Calculated properties

Compound, Symmetry, Functional, Cell length a [Å], Unit-cell parameter b [Å], Unit cell dimension c [Å]
CaRhIn4, Pmma, r2SCAN, 8.688, 4.256, 7.473